DFT results

When a (001)-oriented surface of orthorhombic IrPrSn2 (Immm) is calculated with r2SCAN meta-GGA, the work function is 2.9 eV.

When the (11-23) surface of Ti3N2 (R-3c) is calculated with r2SCAN meta-GGA, the adsorption energy of whole H2O in r2SCAN is -1.37 eV.

When a (10-13)-oriented surface of trigonal NZr6 (P-3m1) is calculated with r2SCAN meta-GGA, the surface energy is 1.8 J/m².

Experimentally, CdP2Sn (I-42d) has a band gap of 1.17 eV (chalcopyrite, 298 K, direct) and a band gap of 1.2 eV. We ran HSE06 hybrid DFT on CdP2Sn chalcopyrite and found that its computed least direct gap is 1.14 eV and its computed band gap with spin-orbit coupling is 1.13 eV.

We ran HSE06 hybrid DFT on tetragonal Ag2CuSbSe4 (I-4) and found that its computed band gap is 0.3 eV.

When orthorhombic PdRb2Se2 (Immm) is calculated with r2SCAN, with the LDA for the positron, the positron lifetime in the perfect crystal is 228 ps.

When cubic Br3HgLa3 (Pm-3m) is calculated with r2SCAN+rVV10, the elongation of the equilibrium shape is 1, the flatness of the equilibrium shape is 1, the share of the equilibrium shape on its main form of face is 81 %, the mean surface energy of the equilibrium shape is 0.618 J/m² and the formation energy of a 5 nm particle is -1.349 eV per atom.

We ran r2SCAN meta-GGA on a (111)-oriented surface of cubic SiTc2W (Fm-3m) and found that its surface energy is 3.0 J/m².